DFT results

PBEsol ΔSCF on HSE06 geometries predicts that an O atom (bonded to 2 Si at 1.61 Å with an angle of 160°; 3.1 Å from the defect's centre; 4.1 Å into the amorphous SiO2 from the interface at the Si face (0001) of 4H-SiC) at a C dangling bond (backed by three Si, a C adatom over a second-layer C) with added F (charge 0; 1.1 Å into the amorphous SiO2 from the interface at the Si face (0001) of 4H-SiC) in a stack of SiO2 on the polar faces of 4H-SiC (remark: atoms' shifts narrowly missed their lab check; one small model of the interface) has an O 1s CLS vs. mean BE inside defect-free a-SiO₂ of -0.35 eV, an O 1s core-level shift in the initial-state approximation, relative to the average for atoms inside the amorphous SiO₂ in the absence of the defect of -0.30 eV and a ΔBE(O 1s), final-state component, w.r.t. avg. BE inside defect-free a-SiO₂ of -0.05 eV.
r2SCAN-D4//ωB97X-D3(BJ) predicts that the gas-phase dissociative electron attachment e⁻ + nPrOH → nPr + OH⁻ (parent molecule: 1-propanol) (remark: not checked against measurements) has a 0 K thermochemical limit for the reaction of 2.07 eV.
GGA-PBEsol gives rutile TiO2 with 1 Al for Ti and 1 F for O in 8 formula units (lowest arrangement found, (110) film at +2% biaxial strain, space group P1, the ideal rutile cell's axes a ≤ b) (remark: not checked against measurements) an a-axis lattice constant of 4.600 Å, a unit-cell edge length b of 4.603 Å, a c-axis length of 2.993 Å, a V_cell/Z of 31.68 Å3 and a maximum lattice angle deviation from 90° of 0.8 deg.
r²SCAN gives an In atom (bonded to 5 O; 3.71 Å from the defect) at an O vacancy (charge 0; the missing O was bonded to 1 In and 2 Ga; nearest metals Ga at 2.0 Å, In at 2.0 Å, Ga at 2.7 Å, Ga at 3.2 Å and In at 3.5 Å) in indium gallium oxide (amorphous, 3 In per 1 Ga) (remark: not checked against measurements; a learned potential made the glass; with the core hole its sign may differ) an In 1s binding energy shift in the initial-state approximation, relative to the In mean in the pristine film of 0.08 eV and an initial-state contribution to the In 1s binding energy shift, referenced to the same atom with no defect present of 0.27 eV.
r2SCAN+rVV10 gives Hf(NO3)4 adsorbed on Cu native-oxide surrogate, Cu₂O(100) with 5.6 bridging OH per square nanometer (cell footprint 1.43 nm²) a shortest Hf–O distance between the molecule and the surface (Hf in the molecule, O in the surface) of 2.20 Å, a shortest O–H distance between the molecule and the surface (O in the molecule, H in the surface) of 1.94 Å, a maximum adsorption-induced Hf–O bond stretching in the molecule of 5 % and a net Bader charge on the adsorbed molecule of -0.21 e.
PBEsol ΔSCF on r2SCAN+rVV10 geometries gives a surface O atom (bonded to 3 Ru, and to Ti of the adsorbate; 0.1 Å above the adsorbate-free surface's top heavy atom) beside intact adsorbed Ti(NMe2)4 on Ru(0001), with a quarter layer of O in hcp hollows (2×2) (coverage 0.99 per nm²) (remark: its lab check passed, but had no case like this) a binding energy of the O 1s photoemission line (zero at the Fermi level, calibrated using one measured line) of 531.16 eV.
harmonic transition-state theory on rev-vdW-DF2 predicts that Al(C₂H₅)₂* + TiI₄* → Al(C₂H₅)₂I* + TiI₃* on Al₃Ti(110) (Al termination) (remark: this method missed its lab check on barriers; the saddle is only one stage's, and another may be higher; DFT didn't follow the whole path) has a log10 of the forward rate coefficient in s⁻¹ per surface site at 200 °C, for unit coverages of the reactants of 9.8, a log10 of the forward rate coefficient in s⁻¹ per surface site at 300 °C, for unit coverages of the reactants of 10.2, a log10 of the forward rate coefficient in s⁻¹ per surface site at 400 °C, for unit coverages of the reactants of 10.4 and a log10 kb (s⁻¹ per site, unit coverages) at 300 °C of 10.4.
r2SCAN+rVV10 predicts that MoCl5 adsorbed on a full inhibitor layer of (dimethylamino)trimethylsilane (bound by SiMe3(NMe2) → SiC5H14N* + ½ H2; 2.0 per nm²) on bare Co(0001) (1.47 nm² cell) (remark: the inhibitors move aside, over an unknown barrier) has a shortest Cl–Co distance between the molecule and the surface (Cl in the molecule, Co in the surface) of 2.36 Å, a shortest Mo–Co distance between the molecule and the surface (Mo in the molecule, Co in the surface) of 2.37 Å, a Mo height of the precursor above the pristine layer's top heavy atom of -3.1 Å and a net Bader charge on the adsorbed molecule of -1.70 e.
HSE06 ΔSCF on r2SCAN+rVV10 geometries predicts that a Cl atom (bonded to Al; accepting an H bond from N) of intact adsorbed AlMe2Cl on AlN(0001) with 0.75 ML NH₂ and 0.25 ML NH₃ together capping every top Al atom (coverage 1.00 × 10¹⁴ cm⁻²) (remark: not checked against measurements; the slab has an unscreened polarization field) has a core-level Cl 2p3/2 binding-energy shift (relative to Cl bonded to Al in gaseous AlMe2Cl) of -2.92 eV.
r2SCAN+rVV10 gives amorphous InGaZnO₄ with 1.7 oxygen atoms per nm² of its clean surface exchanged for chlorine at 2 Cl per O (simulation cell with a 1.16 nm² cross-section parallel to the surface) (remark: one patch of a glass that a learned potential made) a Q_Bader (mean) of added Cl bound to 1 Ga of -0.58 e and an average Cl–Ga distance for added Cl with 1 bonded Ga neighbours of 2.122 Å.
LAK gives Ca2Cu2Ga [Immm] (r2SCAN structure, axes a < b < c) a ballistic conductance per unit area across the (111) plane of 0.539 ×10¹⁵ S/m².
HSE06 predicts that the Ga-vacancy pair (Ga_{Si}–V_{Si}) in zinc blende Si₀.₅Ge₀.₅ [F4̄3m, cubic] (ordered compound, not a random alloy, M_tot(q = -1) = 0 μB, M_tot(q = -2) = 1 μB) (remark: the same atoms are lower as another defect; the spin is unsure; the pair isn't bound at some charges; such values missed their lab check) has a Franck–Condon shift dFC in charge state -1, from the geometry of charge state -2 of 0.11 eV, a Huang-Rhys parameter for charge state -1, from the relaxed geometry of charge state -2 of 8.8, an effective phonon energy ħΩ in charge state -1, along the -1/-2 configuration coordinate of 12 meV, a Franck–Condon shift dFC in charge state -2, from the geometry of charge state -1 of 0.13 eV, a Huang-Rhys parameter for charge state -2, from the relaxed geometry of charge state -1 of 9.8 and an effective phonon energy ħΩ in charge state -2, along the -1/-2 configuration coordinate of 13 meV.